Calculated properties

* fcc Ir Σ7 (321)[-111] symmetrical tilt boundary containing Ti, substituted for Ir where the boundary is most open, one solute atom per 0.83 nm² of grain boundary: r2SCAN meta-GGA (remark: this method missed its lab check) impurity segregation energy with respect to the substitutional position in bulk Ir (negative = attractive) 0.01 eV